Calculated properties

Ba2H3Br (P-3m1) by DFT-r2SCAN → mean Bader charge (Ba) 1.46 e, mean Bader charge (H) -0.70 e, mean Bader charge (Br) -0.81 e
C12H11NO2 (P-1) by r2SCAN+rVV10 → electron mass (at 5° from [1−10]) 3.4 m_e, electron mass (at 3° from [110]) 10 m_e
Ca2Cu4Ga3Ge (P-4m2) by DFT-r2SCAN → elastic constant (C11) 135 GPa, elastic constant (C12) 29.6 GPa, elastic constant (C13) 68.4 GPa, elastic constant (C33) 123 GPa, elastic constant (C66) 26.2 GPa
Ba4Co6F19 (C2) by r2SCAN+U → bulk over shear modulus 2.29, longitudinal sound speed 4.56 km/s, transverse sound speed 2.40 km/s, mean sound speed 2.68 km/s, Debye temperature 327 K, minimum lattice thermal conductivity 0.88 W/(m K)
SrCeTcN4 (P21/m) by DFT-HSE06 → computed band gap 1.77 eV
K4MnAs2S8 (P2/c) by r2SCAN+rVV10 → electron mass (at 29° from [101]) 7.0 m_e, electron mass (along b) 15 m_e, electron mass (at 17° from [10−1]) 36 m_e
Ag5Mg3F12 (P-62m) by DFT-r2SCAN → mean Bader basin volume (Ag) 16.7 Å³, mean Bader basin volume (Mg) 4.5 Å³, mean Bader basin volume (F) 13.0 Å³
Sc2Ni3Zn4 (Fmmm) by DFT-r2SCAN → absorption of a small sphere in water (400 to 700 nm) 17 μm²/μm³, absorption of a small sphere in water (700 to 1350 nm) 3.6 μm²/μm³
Na3PTe4 (I-43m) by r2SCAN+rVV10 → electrons per atom (filled shells, P 3p) 3.2, band centre from the Fermi level (filled shells, P 3p) -5.62 eV, electrons per atom (filled shells, Te 5s) 1.8, band centre from the Fermi level (filled shells, Te 5s) -10.59 eV, electrons per atom (filled shells, Te 5p) 4.6, band centre from the Fermi level (filled shells, Te 5p) -2.10 eV
Zn2PbAs2 (P-3m1) by DFT-r2SCAN → permittivity at 633 nm (ε1) 26, permittivity at 633 nm (ε2) 29
C14H16N2O2S4 (P21/c) by r2SCAN+rVV10 → field gradient Vzz (O) -17.2 ×10²¹ V/m², field gradient's asymmetry (O) 0.18, quadrupole coupling size (O) 10.7 MHz, highest NQR line (O) 3.18 MHz, field gradient Vzz (N) -5.09 ×10²¹ V/m², field gradient's asymmetry (N) 0.35
Sr3Ir4Al4 (I-43m) by DFT-r2SCAN → interband ε2 (3 eV) 4.0, interband ε2 (5 eV) 6.6
RbGaSnF6 (P3) by DFT-r2SCAN → quadrupole coupling size (Ga) 12.7 MHz, highest NQR line (Ga) 6.35 MHz, field gradient Vzz (Sn) -12.9 ×10²¹ V/m², field gradient's asymmetry (Sn) 0.00
La2AuIn3 (Pmm2) by DFT-r2SCAN → net spin moment (with spin-orbit coupling) 0.38 μB per formula unit
Lu2Mo4O15 (P21/c) by DFT-r2SCAN → bulk modulus 51 GPa
LaRuPO (P4/nmm) by DFT-r2SCAN → mean Bader basin volume (La) 19.4 Å³, mean Bader basin volume (Ru) 17.2 Å³, mean Bader basin volume (P) 19.8 Å³, mean Bader basin volume (O) 13.3 Å³
Ca2ScInO (P4/mmm) by DFT-r2SCAN → states at the Fermi level per eV per atom of its element (Ca 3d) 0.11, states at the Fermi level per eV per atom of its element (Sc 3d) 0.32, states at the Fermi level per eV per atom of its element (In 5s) 0.003, states at the Fermi level per eV per atom of its element (In 5p) 0.090, states at the Fermi level per eV per atom of its element (O 2p) 0.001
TaGa2 (I41/amd) by DFT-r2SCAN → reflectance (450 nm) 47 %, reflectance (550 nm) 55 %, reflectance (633 nm) 57 %, reflectance (650 nm) 57 %
DyCo2Ge2 (I4/mmm) by DFT-r2SCAN → permittivity at 633 nm (ε1) 2.1, permittivity at 633 nm (ε2) 14
stibioclaudetite (SbAsO3) (P21/c) by r2SCAN+rVV10 → gap slope with pressure -94.5 meV/GPa, computed gap slope with log volume 2.30 eV, computed least direct gap slope with log volume 2.31 eV, hydrostatic bulk modulus 24.3 GPa
Ti4GaSn (P-6m2) by DFT-r2SCAN → log moment slope with log volume 7.53, hydrostatic bulk modulus 118 GPa
C26H26F6N8O6Si (P-1) by r2SCAN+rVV10 → electron mass (at 2° from a) 3.8 m_e, electron mass (at 15° from the normal to the ab plane) 7.2 m_e
MnCu3 (Pm-3m) by DFT-r2SCAN → states at the Fermi level per eV per atom of its element (Mn 3d) 0.47, states at the Fermi level per eV per atom of its element (Cu 3d) 0.13
MgZrPdCu (F-43m) by DFT-r2SCAN → elastic constant (C11) 159 GPa, elastic constant (C12) 100 GPa, elastic constant (C44) 46.2 GPa